Calculated properties

Formula & Symmetry & Method & Remark & Result \\
\hline
(021) Ca$_8$Al$_8$O$_{19}$ surface & Cm & r²SCAN & may be polar & surface energy 1.54 J/m2 \\
Ca$_2$GaPbN & P2$_1$/m & r²SCAN & - & density 5.64 g/cm³; energy above competing phases 28 meV/atom; cohesive energy 3.68 eV/atom; states at Fermi level 0.18 per eV per atom \\
Zn$_3$WN$_4$ & Pmn2$_1$ & HSE & - & strength of the strongest infrared line in HSE06 2043 km/mol per formula unit; strength per volume of all the infrared lines in HSE06 84.38 km/mol per Å³; share of the strongest infrared line in the strength of all, in HSE06 25 %; highest vibration at Γ, without the longitudinal shift, in HSE06 917 cm⁻¹ \\
HfTeSe & P3m1 & r2SCAN+rVV10 & - & formation energy -1.25 eV/atom \\